Simulation summary

GaN, H at an interstitial site next to a Fe-on-Ga substitution, charge state 0, Cs symmetry | RPBE at r2SCAN's lattice | bond length H-N (at the defect): 1.035 Å